DFT results

Calculations on the Zr$_3$Au/AlGaN$_2$ (0001) interface with r2SCAN with HSE06 band edges (remark: this method failed its lab check) yield an electron barrier height of 0.49 eV and a hole barrier height of 3.69 eV.
Calculations on Sb substituting for Ge at the NiGe(001)/Ge(001) interface (1.03×10¹⁴ per cm²) with r²SCAN (remark: the Fermi level reaches a band edge; an idealized interface; this method failed its lab check) yield an n-type Schottky barrier Φ$_{Bn}$ of 0.37 eV and a φ$_B$,p of -0.02 eV.
With r2SCAN+rVV10 with HSE06 band edges, we obtain for P63/mmc Hf(10-11) on Cm B4C(010) (remark: this method failed a lab check: a barrier's change between two metals on one substrate) an electron barrier height of 2.22 eV and a hole barrier height of 1.57 eV.
Calculations on Al$_3$Sc (111)/LaOCl (001) with r2SCAN+rVV10 with HSE06 band edges yield an electron barrier height of 1.62 eV.